rev-vdW-DF2 run on α-cristobalite SiO2(101) surface with 4.9 single silanol groups per nm², band of the O-H stretch of weakly hydrogen-bonded OH bonded to Si (the higher in wavenumber of 2 such; 2 modes per cell) at the reacting site before the step Zr-O-H* + HfCl4 → Zr-O-HfCl3* + HCl (earlier: ZrCl4 binds at O-H and loses Cl as HCl, then H2O replaces the grafted group's Cl with OH, releasing HCl (three times)), cell area 1.6 nm² (remark: such values missed their lab check in r2SCAN+rVV10) finished: intensity-weighted ⟨ν̃_harm⟩ = 3622 1/cm
r2SCAN+rVV10 run on otherwise H-passivated (110) surface of Si, band of the antisymmetric deformation of GeH3 bonded to Ge (mixed with the antisymmetric deformation of GeH3 bonded to Si; 2 modes per cell) at the reacting site after the step Ge2H6(g) → GeH3* + GeH3* (at two bonded surface atoms (bare Si and bare Ge)), cell area 1.3 nm² (remark: the product may have lower forms) finished: intensity-weighted ⟨ν̃_harm⟩ = 869 1/cm, harmonic freq. (deuterated, H → D) = 618 1/cm
rev-vdW-DF2 run on amorphous InGaZnO4 surface carrying 6.9 × 10¹⁴ OH/cm², band of the bend of OH bonded to two Zn (mixed with the bend of OH bonded to Ga; the higher in wavenumber of 2 such; one mode per cell) at the reacting site after the step O-HfCl3* + H2O → O-HfCl2(OH)* + HCl (earlier: HfCl4 binds at O-H and loses Cl as HCl), cell area 1.2 nm² (remark: such values missed their lab check in r2SCAN+rVV10; one small patch, and a learned potential made the glass; other bonds also changed, which the equation doesn't show; the product may have lower forms) finished: harmonic vibrational frequency = 908 1/cm
rev-vdW-DF2 run on adsorbate-free Ru(0001), band of the bend of CH bonded to two C and Ru (the 7th highest in wavenumber of 7 such; one mode per cell) at the reacting site after the step C5H5* → C5H4* + H* (earlier: Cp is adsorbed alone), cell area 1.0 nm² (remark: such values missed their lab check in r2SCAN+rVV10; the product may have lower forms) finished: harmonic vibrational frequency = 692 1/cm
rev-vdW-DF2 run on hydroxylated monoclinic HfO2(-111), with 2.3 terminal OH and 2.3 bridging OH per nm², band of the Hf-O stretch of OH bonded to Hf and Zr (one mode per cell) at the reacting site after the step O-H* + ZrCl4 → O-ZrCl3* + HCl, 1.3 nm² cell (remark: such values missed their lab check in r2SCAN+rVV10; the product may have lower forms; less sure, as it couples to atoms that were held) finished: harmonic vibrational frequency = 421 1/cm